Calculated properties

amorphous gallium zinc oxide with an atomic Ga:Zn ratio of 1:1, 10 non-hydroxyl O atoms (those within 4 Å of the defect) at interstitial H (charge -1; as a hydroxyl; nearest metals Zn at 2.5 Å, Zn at 2.6 Å, Zn at 3.0 Å, Ga at 3.0 Å and Zn at 3.2 Å) by DFT (r2SCAN) (remark: not checked against measurements; a learned potential made the glass; metals trap two of the electrons; without the cell's charged background, about 0.2 eV higher per unit of positive charge) -> mean initial-state O 1s binding-energy shift (relative to the same atoms without the defect) -0.07 eV
amorphous In-Zn oxide (In:Zn = 1:1), 12 O atoms (those within 4 Å of the defect) at an O vacancy (charge +2; the missing O was bonded to 2 In and 2 Zn; nearest metals In at 2.1 Å, In at 2.2 Å, Zn at 2.4 Å, Zn at 2.7 Å and Zn at 3.3 Å) by DFT (r2SCAN) (remark: not checked against measurements; a learned potential made the glass; without the cell's charged background, about 0.2 eV higher per unit of positive charge) -> mean initial-state O 1s binding-energy shift (relative to the same atoms without the defect) 0.20 eV
amorphous Ga-Zn oxide (Ga:Zn = 1:2), 84 O atoms, defect-free, quenched sample 5 by DFT (r2SCAN) (remark: not checked against measurements; a learned potential made the glass) -> mean initial-state O 1s binding-energy shift (of the 15 bonded to 2 Ga and 1 Zn, relative to the mean of all) 0.08 eV, mean initial-state O 1s binding-energy shift (of the 7 bonded to 2 Ga and 2 Zn, relative to the mean of all) 0.19 eV, mean initial-state O 1s binding-energy shift (of the 4 bonded to 3 Ga, relative to the mean of all) -0.06 eV, mean initial-state O 1s binding-energy shift (of the 23 bonded to 1 Ga and 2 Zn, relative to the mean of all) -0.30 eV, mean initial-state O 1s binding-energy shift (of the 24 bonded to 1 Ga and 3 Zn, relative to the mean of all) 0.18 eV, mean initial-state O 1s binding-energy shift (of the 9 bonded to 4 Zn, relative to the mean of all) 0.03 eV
amorphous In-Ga-Zn oxide (In:Ga:Zn = 1:4:1), 102 O atoms, defect-free, quenched sample 4 by DFT (r2SCAN) (remark: not checked against measurements; a learned potential made the glass) -> mean initial-state O 1s binding-energy shift (of the 8 bonded to 1 In, 2 Ga and 1 Zn, relative to the mean of all) 0.24 eV, mean initial-state O 1s binding-energy shift (of the 4 bonded to 1 In, 1 Ga and 1 Zn, relative to the mean of all) -0.43 eV
low-density non-crystalline InGaZnO$_4$ (mass density 5.53 g/cm³), 19 O atoms (those within 4 Å of the defect) at an O vacancy with one H 2.5 Å away (charge -1; as H on metal; the missing O was bonded to 4 In; the metals nearest to the vacant site are In at 1.9 Å, In at 2.0 Å, In at 2.5 Å, In at 2.7 Å and Ga at 3.6 Å) by DFT (r2SCAN) (remark: not checked against measurements; a learned potential made the glass; metals trap two of the electrons, and in HSE06 such forms are almost never as stable as charge +1; includes a lasting rearrangement of the glass; without the cell's charged background, about 0.2 eV higher per unit of positive charge) -> mean initial-state O 1s binding-energy shift (relative to the same atoms without the defect) -0.16 eV
Ga$_2$O$_3$ in the amorphous phase, 12 O atoms (those within 4 Å of the defect) at an O vacancy (charge +2; the missing O was bonded to 3 Ga; nearest metals Ga at 1.6 Å, Ga at 2.0 Å, Ga at 2.1 Å, Ga at 3.6 Å and Ga at 3.6 Å) by DFT (r2SCAN) (remark: not checked against measurements; a learned potential made the glass; includes a lasting rearrangement of the glass; without the cell's charged background, about 0.2 eV higher per unit of positive charge) -> mean initial-state O 1s binding-energy shift (relative to the same atoms without the defect) 0.14 eV
amorphous InGaZnO_x (In/Ga/Zn molar ratio 2/1/1), 15 O atoms (those within 4 Å of the defect) at an O vacancy holding one H (charge -1; as H on metal; the missing O was bonded to 1 In, 1 Ga and 1 Zn; nearest metals Ga at 1.5 Å, In at 1.8 Å, Zn at 2.1 Å, In at 3.6 Å and In at 3.6 Å) by DFT (r2SCAN) (remark: not checked against measurements; a learned potential made the glass; it may ionize in a larger cell; metals trap two of the electrons, and in HSE06 such forms are almost never as stable as charge +1; without the cell's charged background, about 0.2 eV higher per unit of positive charge) -> mean initial-state O 1s binding-energy shift (relative to the same atoms without the defect) -0.14 eV
amorphous indium zinc oxide with an atomic In:Zn ratio of 2:1, 12 O atoms (those within 4 Å of the defect) at an O vacancy (charge +2; the missing O was bonded to 3 In and 1 Zn; nearest metals In at 2.0 Å, Zn at 2.4 Å, In at 2.5 Å, In at 2.6 Å and Zn at 3.2 Å) by DFT (r2SCAN) (remark: not checked against measurements; a learned potential made the glass; without the cell's charged background, about 0.2 eV higher per unit of positive charge) -> mean initial-state O 1s binding-energy shift (relative to the same atoms without the defect) 0.10 eV
amorphous In-Ga-Zn oxide (In:Ga:Zn = 3:1:1), 12 O atoms (those within 4 Å of the defect) at an O vacancy (charge +2; the missing O was bonded to 3 In and 1 Zn; nearest metals In at 2.2 Å, In at 2.4 Å, Zn at 2.7 Å, In at 2.7 Å and Zn at 2.9 Å) by DFT (r2SCAN) (remark: not checked against measurements; a learned potential made the glass; without the cell's charged background, about 0.2 eV higher per unit of positive charge) -> mean initial-state O 1s binding-energy shift (relative to the same atoms without the defect) 0.22 eV
amorphous InGaZnO_x (In/Ga/Zn molar ratio 1/1/2), 11 non-hydroxyl O atoms (those within 4 Å of the defect) at interstitial H (charge -1; as a hydroxyl; nearest metals Zn at 2.4 Å, In at 2.6 Å, In at 2.7 Å, Ga at 2.9 Å and Zn at 2.9 Å) by DFT (r2SCAN) (remark: not checked against measurements; a learned potential made the glass; it may ionize in a larger cell; metals trap two of the electrons, and in HSE06 such forms are almost never as stable as charge +1; includes a lasting rearrangement of the glass; without the cell's charged background, about 0.2 eV higher per unit of positive charge) -> mean initial-state O 1s binding-energy shift (relative to the same atoms without the defect) 0.09 eV
amorphous gallium zinc oxide with an atomic Ga:Zn ratio of 5:1, 13 O atoms (those within 4 Å of the defect) at interstitial H (charge -1; as H on metal; nearest metals Ga at 1.7 Å, Ga at 1.8 Å, Ga at 2.8 Å, Ga at 3.0 Å and Ga at 3.6 Å) by DFT (r2SCAN) (remark: not checked against measurements; a learned potential made the glass; usually not the lowest form at this charge; includes a lasting rearrangement of the glass; without the cell's charged background, about 0.2 eV higher per unit of positive charge) -> mean initial-state O 1s binding-energy shift (relative to the same atoms without the defect) -0.16 eV
amorphous indium gallium oxide with an atomic In:Ga ratio of 1:2, 12 O atoms (those within 4 Å of the defect) at an O vacancy holding one H (charge +1; as H on metal; the missing O was bonded to 1 In and 3 Ga; nearest metals Ga at 1.9 Å, Ga at 1.9 Å, Ga at 2.4 Å, In at 2.7 Å and Ga at 3.2 Å) by DFT (r2SCAN) (remark: not checked against measurements; a learned potential made the glass; without the cell's charged background, about 0.2 eV higher per unit of positive charge) -> mean initial-state O 1s binding-energy shift (relative to the same atoms without the defect) 0.17 eV